{"compound": "Ag4Ge2Hg2S3Se4Te", "space_group": "P1, no. 1", "method": "vdW-DF-cx", "remark": "doubtful: it includes the strain energy of another functional's geometry", "energy of mixing from Ag2HgGeS2Se2 and Ag2HgGeTe2Se2 in the C2 structure [meV/atom]": 8.312}